trigonal Sb1 Se2 (P-3m1)
functional: r²SCAN+D3(BJ)
E_f: -0.19 eV per atom